{"compound": "Cs3N3OTi2", "space_group": "Pnma", "method": "r²SCAN", "calculated density [g cm⁻³]": 4.39, "E_coh [eV atom⁻¹]": 4.51}
{"compound": "Na4ZnWN4", "space_group": "I222", "system": "(001) surface", "method": "r²SCAN", "γ_surf [J/m2]": 0.7}
{"compound": "beta-PbO2", "space_group": "P42/mnm", "system": "(110) surface", "method": "r²SCAN", "molecular H2 adsorption energy (DFT, r2SCAN) [eV]": -0.10}
{"compound": "LiIrIn2", "space_group": "Fm-3m", "system": "(210) surface", "method": "r²SCAN+rVV10", "γ_surf [J/m2]": 1.3}
{"compound": "Al2C3N6", "space_group": "C2/m", "method": "r²SCAN", "E_form [eV atom⁻¹]": -0.5}
{"compound": "BWO", "space_group": "P2_12_12_1", "method": "r²SCAN", "G [GPa]": 16, "elastic modulus (E) [GPa]": 43}
{"compound": "SmRu2Si2 (samarium ruthenium silicide)", "space_group": "I4/mmm", "method": "r²SCAN", "remark": "4f moments left out", "magnetic moment [Bohr magnetons per atom]": 0.0}
{"compound": "ordered Cs0.5Rb0.5SmS2", "space_group": "Pmma", "method": "r²SCAN", "calculated density [g cm⁻³]": 4.53}
{"compound": "LaPd6ThS8 (lanthanum palladium thorium sulfide)", "space_group": "Pm-3", "system": "(211) surface plane", "method": "r²SCAN", "r2SCAN Ead(CO) [eV]": -1.29}
{"compound": "TiVP4 (titanium vanadium phosphide)", "space_group": "Cm", "system": "(001) surface plane", "method": "r²SCAN", "γ_surf [J/m2]": 1.3}
{"compound": "K2CdH4", "space_group": "Pnma", "method": "r²SCAN", "STH binding energy [eV]": 1.27, "single-particle level of the hole polaron measured from the VBM [eV]": 3.82}
{"compound": "CaAcSi2 (calcium actinium silicide)", "space_group": "Amm2", "method": "r²SCAN", "magnetic moment [Bohr magnetons per atom]": 0.0}
{"compound": "Li4CoFe3O8 (lithium cobalt iron oxide)", "space_group": "Pmma", "method": "r²SCAN", "calculated density [g cm⁻³]": 4.53, "E_coh [eV atom⁻¹]": 4.81}
{"compound": "Ti3Co2", "space_group": "P4/mmm", "method": "r²SCAN", "K0 [GPa]": 145}
{"compound": "La5Pt2Bi3Sb2 (lanthanum platinum bismuth antimonide)", "space_group": "P-3m1", "method": "HSE", "computed VBM–CBM gap [eV]": 0.0}
{"compound": "NiPd2Hg2Al2", "space_group": "Cmmm", "system": "(010) surface", "method": "the study of adsorption in HSE06 (starting from r²SCAN's structures)", "E_ads(O) from HSE06 [eV]": 2.61}